{"formula": "BaCa2Sb2", "sg": "P-3m1", "xc": "r2SCAN+rVV10", "shear elastic modulus [GPa]": 19, "tensile modulus [GPa]": 48}